Formula  Symmetry  System  Method  Result  observed
FrLiHgTe2  #119  -  DFT (PBEsol)  formation energy per atom -0.76 eV atom⁻¹  -
TaW7  #71  -  HSE06 hybrid DFT  cell volume per atom 16.0 Å³ per atom  -
Bi2SO5  #1  at a pressure of 5 GPa  DFT (PBEsol)  cell volume per atom 13.0 Å³ per atom  -
InNiSb  #216  -  SevenNet-0 (machine-learned potential)  longitudinal sound velocity vl (polycrystalline) 3.695 km s⁻¹; transverse acoustic velocity vT in polycrystalline form 1.459 km s⁻¹; Debye temperature derived from elastic moduli 180.1 K  -
SiTe  #5  -0.5% [100] uniaxial strain  HISS  theoretical band gap 1.10 eV  unstrained SiTe (amorphous): optical gap = 1.24 eV (mobility edge to mobility edge transition, pump-probe reflectivity)
CsRbMnCl4Br2  #119  cell parameters taken from CsKMnCl4Br2  PBEsol+U  magnetization M 0.33 μ_B/atom  -
Mg4Hg4S7Se  #156  -  PET-OMat-S+D3(BJ) (machine-learned potential)  formation energy per atom -0.80 eV atom⁻¹  -
ScSiS3  #162  -  rVV10  modulus of rigidity (Hill average) 19.43 GPa; polycrystalline Young's modulus (Hill) 49.24 GPa; c11 117.6 GPa; c12 29.29 GPa; c13 9.82 GPa  -
MoO3  Cc  -  HSE06 hybrid DFT  absorption edge at α = 10 μm⁻¹ 4.356 eV; optical reflectance for 589 nm light 17.65 %; n(589 nm) 2.449; 589 nm extinction coefficient 0.000; n(193 nm) 1.325; 193 nm extinction coefficient 2.084  MoO3 (Pnma): refractive index = 2.3
CsMg3ZnPAs2  Pmm2  -1.5% biaxial strain in the (010) plane  HSE06 hybrid DFT  absorption edge at α = 10 μm⁻¹ 2.987 eV; optical reflectance for 589 nm light 25.56 %; n(589 nm) 3.042; 589 nm extinction coefficient 0.090; n(193 nm) 1.348; 193 nm extinction coefficient 2.240  -
Be5Fe  #216  -  HSE12s  average DOS within approximately ±0.2 eV of the Fermi level 0.158 states/eV per atom; spin polarization around the Fermi energy -48.31 %; largest on-site spin moment 2.730 μB  -
TiPd2O6  P-31m  -  DFT (PBEsol)  formation energy per atom -1.24 eV atom⁻¹  -
VGaF3  #221  -  r2SCAN0  magnetization M 0.00 μ_B/atom  -
Ni5GaP  #123  ε_biax = +0.8% in the (100) plane  r2SCAN+rVV10  cell volume per atom 11.2 Å³ per atom  -
Ta2FeIr3  Cmmm  -  DFT (PBEsol)  cell volume per atom 14.4 Å³ per atom  -
Ba2LuTaO6  #123  -  HSE06@PBE  theoretical lowest direct bandgap 2.816 eV  -
Ni3AuIn5Sn3  #8  -  DFT (PBEsol)  formation energy per atom -0.20 eV atom⁻¹  -
CuIn2BiSe2  #119  -  DFT (PBEsol)  cell volume per atom 28.3 Å³ per atom  -
LaY2Co4Pb2  C2/m  -  r2SCAN meta-GGA  volumetric mass density 8.339 g/cm3; average nearest-neighbour interatomic distance 2.569 Å; lattice constant a 10.53 Å; lattice parameter b 4.214 Å; lattice parameter c 8.696 Å; ∠(a, c) of the conventional cell 94.04 °  -
SnGe3S4  #47  -  DFT (PBEsol)  formation energy per atom -0.30 eV atom⁻¹  -
Fe2Cu3Ge  P63/mmc  -  r2SCAN-L  magnetization M 0.87 μ_B/atom  -
TiGe2O6  #162  -  TASK  directional harmonic mean hole mass ⟨1/mh*⟩⁻¹ 1.143 m0  -
Hf3S5Te  #156  applied [11-20]–[0001] shear of +4.5%  DFT-LDA  average DOS within approximately ±0.2 eV of the Fermi level 0.200 states/eV per atom  -
CaO2  #205  -  MACE-MPA-0 (machine-learned potential)  cell volume per atom 13.4 Å³ per atom  -